First-principles data

Compound & Space group & Case & Method & Result \\
\hline
Nb2MoCo & #225 & - & rev-vdW-DF2 & mean density of states in a window of roughly ±0.2 eV centred on EF 0.823 states/eV per atom; average Fermi velocity 3.294 10⁵ m/s; spin polarization around the Fermi energy 33.71 %; highest spin magnetic moment among all atomic sites 0.970 Bohr magnetons \\
InBi2Te4 & #166 & sheet, layer count 2 & HSE06+D3(BJ) & mean density of states in a window of roughly ±0.2 eV centred on EF 0.404 states/eV per atom \\
TaPdTe5 & Cmcm & sheet, 2 layers & rev-vdW-DF2 & mean density of states in a window of roughly ±0.2 eV centred on EF 0.315 states/eV per atom \\
CoPd4Ni3 & #156 & (11-20) face, film thickness 6.6 Å & HSE06 & mean density of states in a window of roughly ±0.2 eV centred on EF 0.291 states/eV per atom; spin polarization around the Fermi energy -40.74 %; highest spin magnetic moment among all atomic sites 2.284 Bohr magnetons \\